[HSE06 (partly with r²SCAN force constants) + T-matrix and Boltzmann transport] B4 ZnO, Cr-on-Zn substitution (Cr(Zn)), charge state +2, 2 unpaired electrons, free-carrier scattering neglected, defect concentration 1 × 10²⁰ cm⁻³ (remark: the same calculation in r2SCAN missed its lab check on dopants that give free carriers; leaves out scattering by the defect's spin or reorientation; the longest shear waves are probably too slow): avg. phonon-defect scattering rate (ΔM only, f = 0.5 THz) = 0.00045 ns⁻¹, avg. phonon-defect scattering rate (ΔM only, f = 1 THz) = 0.0068 ns⁻¹
[r²SCAN + T-matrix and Boltzmann transport] cubic AlSb, Ge-on-Al substitution (Ge(Al)), q = -1, Ge relaxed off-site to a vacancy–interstitial-like geometry, no electron–phonon scattering, defect density 1e20 cm⁻³ (remark: this method missed its lab check on dopants that give free carriers): avg. phonon-defect scattering rate (ΔM only, f = 0.5 THz) = 0.0099 ns⁻¹, avg. phonon-defect scattering rate (ΔM only, f = 1 THz) = 0.23 ns⁻¹, avg. phonon-defect scattering rate (ΔM only, f = 1.5 THz) = 3.4 ns⁻¹, avg. phonon-defect scattering rate (ΔM only, f = 2 THz) = 12 ns⁻¹, avg. phonon-defect scattering rate (ΔM only, f = 3 THz) = 7.0 ns⁻¹
[HSE06 (partly with r²SCAN force constants) + T-matrix and Boltzmann transport] 4H-SiC (P63mc, No. 186), Cu-on-Si substitution (Cu(Si)), 4H polytype, silicon h site, -2 charge state with 1 unpaired spin, defect density 1e20 cm⁻³, without electron-phonon scattering (remark: the same calculation in r2SCAN missed its lab check on dopants that give free carriers; leaves out scattering by the defect's spin or reorientation; rough, as its electronic state depends on the k-points): avg. phonon-defect scattering rate (ΔM only, f = 2 THz) = 0.13 ns⁻¹, avg. phonon-defect scattering rate (ΔM only, f = 3 THz) = 0.76 ns⁻¹, avg. phonon-defect scattering rate (ΔM only, f = 4 THz) = 3.2 ns⁻¹, avg. phonon-defect scattering rate (ΔM only, f = 6 THz) = 47 ns⁻¹, avg. phonon-defect scattering rate (ΔM only, f = 8 THz) = 120 ns⁻¹, avg. phonon-defect scattering rate (ΔM only, f = 12 THz) = 52 ns⁻¹
[r²SCAN + T-matrix and Boltzmann transport] zinc-blende Ge0.5Si0.5 (F-43m, No. 216), O-on-Ge substitution (O(Ge)), ordered supercell, q = -1, 1 unpaired electron, off-site O (interstitial–vacancy-like), no phonon–carrier scattering, 1×10²⁰ cm⁻³ (remark: this method missed its lab check on dopants that give free carriers; leaves out scattering by the defect's spin or reorientation; the real, disordered material conducts heat much less well): avg. phonon-defect scattering rate (ΔM only, f = 0.5 THz) = 0.0058 ns⁻¹, avg. phonon-defect scattering rate (ΔM only, f = 1 THz) = 0.092 ns⁻¹, avg. phonon-defect scattering rate (ΔM only, f = 1.5 THz) = 0.47 ns⁻¹, avg. phonon-defect scattering rate (ΔM only, f = 2 THz) = 1.6 ns⁻¹, avg. phonon-defect scattering rate (ΔM only, f = 3 THz) = 13 ns⁻¹, avg. phonon-defect scattering rate (ΔM only, f = 4 THz) = 54 ns⁻¹
[PBEsol (partly with r²SCAN force constants) + T-matrix and Boltzmann transport] wurtzite AlN (P63mc), Ta on Al's site, charge +1, 1 unpaired electron, no free-carrier scattering, 1e20 defects/cm³ (remark: the same calculation in r2SCAN missed its lab check on dopants that give free carriers; leaves out scattering by the defect's spin or reorientation; from a small supercell, whose images affect the defect strongly; the force constants are rough; sensitive to a small gap between the defect's levels): avg. phonon-defect scattering rate (ΔM only, f = 2 THz) = 8.6 ns⁻¹, avg. phonon-defect scattering rate (ΔM only, f = 3 THz) = 170 ns⁻¹, avg. phonon-defect scattering rate (ΔM only, f = 4 THz) = 430 ns⁻¹, avg. phonon-defect scattering rate (ΔM only, f = 6 THz) = 73 ns⁻¹, avg. phonon-defect scattering rate (ΔM only, f = 8 THz) = 65 ns⁻¹, avg. phonon-defect scattering rate (ΔM only, f = 12 THz) = 72 ns⁻¹
[PBEsol (partly with r²SCAN force constants) + T-matrix and Boltzmann transport] monoclinic ZrO2, Si-on-Zr substitution (Si(Zr)), neutral charge state, relaxed off-site Si, defect density 1e20 cm^-3 (remark: the same calculation in r2SCAN missed its lab check; the host's anharmonic force constants fit less well than usual): avg. phonon-defect scattering rate (ΔM only, f = 1.5 THz) = 0.23 ns⁻¹, avg. phonon-defect scattering rate (ΔM only, f = 2 THz) = 0.70 ns⁻¹, avg. phonon-defect scattering rate (ΔM only, f = 3 THz) = 4.0 ns⁻¹, avg. phonon-defect scattering rate (ΔM only, f = 4 THz) = 11 ns⁻¹, avg. phonon-defect scattering rate (ΔM only, f = 6 THz) = 49 ns⁻¹, avg. phonon-defect scattering rate (ΔM only, f = 8 THz) = 53 ns⁻¹
[PBEsol (partly with r²SCAN force constants) + T-matrix and Boltzmann transport] wurtzite GaN (P63mc, No. 186), Nb-on-Ga substitution (Nb(Ga)), q = +1, S = 1/2, n_def = 1 × 10²⁰ cm⁻³, no scattering by free electrons or holes (remark: the same calculation in r2SCAN missed its lab check on dopants that give free carriers; leaves out scattering by the defect's spin or reorientation; from a small supercell, whose images affect the defect strongly; sensitive to a small gap between the defect's levels): avg. phonon-defect scattering rate (ΔM only, f = 1 THz) = 0.0056 ns⁻¹, avg. phonon-defect scattering rate (ΔM only, f = 1.5 THz) = 0.031 ns⁻¹, avg. phonon-defect scattering rate (ΔM only, f = 2 THz) = 0.11 ns⁻¹, avg. phonon-defect scattering rate (ΔM only, f = 3 THz) = 0.86 ns⁻¹, avg. phonon-defect scattering rate (ΔM only, f = 4 THz) = 7.2 ns⁻¹, avg. phonon-defect scattering rate (ΔM only, f = 6 THz) = 8.4 ns⁻¹
[HSE06 (partly with r²SCAN force constants) + T-matrix and Boltzmann transport] zinc-blende InP, As-on-In substitution (As(In)), q = +1, S = 1/2, n_def = 1 × 10²⁰ cm⁻³, no scattering by free electrons or holes (remark: the same calculation in r2SCAN missed its lab check on dopants that give free carriers; leaves out scattering by the defect's spin or reorientation; from a small supercell, whose images affect the defect strongly): avg. phonon-defect scattering rate (ΔM only, f = 0.5 THz) = 0.0055 ns⁻¹, avg. phonon-defect scattering rate (ΔM only, f = 1 THz) = 0.11 ns⁻¹, avg. phonon-defect scattering rate (ΔM only, f = 1.5 THz) = 0.88 ns⁻¹, avg. phonon-defect scattering rate (ΔM only, f = 2 THz) = 6.2 ns⁻¹, avg. phonon-defect scattering rate (ΔM only, f = 3 THz) = 34 ns⁻¹
[HSE06 (partly with r²SCAN force constants) + T-matrix and Boltzmann transport] B1 MgO, Hf-on-Mg substitution (Hf(Mg)), q = +1, S = 1/2, n_def = 1 × 10²⁰ cm⁻³, no scattering by free electrons or holes (remark: the same calculation in r2SCAN missed its lab check on dopants that give free carriers; leaves out scattering by the defect's spin or reorientation): avg. phonon-defect scattering rate (ΔM only, f = 2 THz) = 8.8 ns⁻¹, avg. phonon-defect scattering rate (ΔM only, f = 3 THz) = 340 ns⁻¹, avg. phonon-defect scattering rate (ΔM only, f = 4 THz) = 230 ns⁻¹, avg. phonon-defect scattering rate (ΔM only, f = 6 THz) = 48 ns⁻¹, avg. phonon-defect scattering rate (ΔM only, f = 8 THz) = 27 ns⁻¹, avg. phonon-defect scattering rate (ΔM only, f = 12 THz) = 22 ns⁻¹
[PBEsol (partly with r²SCAN force constants) + T-matrix and Boltzmann transport] wurtzite InN (P63mc, No. 186), As-on-N substitution (As(N)), N_defect = 1E+20 cm-3, zero defect charge (remark: the same calculation in r2SCAN missed its lab check; the host's gap nearly or wholly closes in this functional): avg. phonon-defect scattering rate (ΔM only, f = 0.5 THz) = 0.0061 ns⁻¹, avg. phonon-defect scattering rate (ΔM only, f = 1 THz) = 0.10 ns⁻¹, avg. phonon-defect scattering rate (ΔM only, f = 1.5 THz) = 0.60 ns⁻¹, avg. phonon-defect scattering rate (ΔM only, f = 2 THz) = 2.6 ns⁻¹, avg. phonon-defect scattering rate (ΔM only, f = 3 THz) = 7.8 ns⁻¹, avg. phonon-defect scattering rate (ΔM only, f = 4 THz) = 4.7 ns⁻¹
[HSE06 (partly with r²SCAN force constants) + T-matrix and Boltzmann transport] rutile SnO2 (P42/mnm), Se on O's site, neutral, Se relaxed off the site, 1e20 defects/cm³ (remark: the same calculation in r2SCAN missed its lab check): avg. phonon-defect scattering rate (ΔM only, f = 1.5 THz) = 0.24 ns⁻¹, avg. phonon-defect scattering rate (ΔM only, f = 2 THz) = 0.91 ns⁻¹, avg. phonon-defect scattering rate (ΔM only, f = 3 THz) = 17 ns⁻¹, avg. phonon-defect scattering rate (ΔM only, f = 4 THz) = 14 ns⁻¹, avg. phonon-defect scattering rate (ΔM only, f = 6 THz) = 25 ns⁻¹, avg. phonon-defect scattering rate (ΔM only, f = 8 THz) = 25 ns⁻¹